First-principles data

Compound, Case, Method, Remark, Energetically favored charge state across the whole 4H-SiC bandgap [e]
near-interfacial P atom occupying one Si site in a stack of SiO2 on the polar planes of 4H-SiC, "5.8 Å inside 4H-SiC from interface 1, SiO2/4H-SiC on the (0001) Si face", DFT-HSE06, one site in one model; shallow levels aren't counted, 1